SrMnP2O7 [P21/c]; r2SCAN+U; elastic constant C$_{44}$: 30.5 GPa; elastic constant C$_{55}$: 41.7 GPa; elastic constant C$_{66}$: 42.2 GPa; elastic constant C$_{15}$: 8.7 GPa; elastic constant C$_{25}$: 10.1 GPa; elastic constant C$_{35}$: 3.5 GPa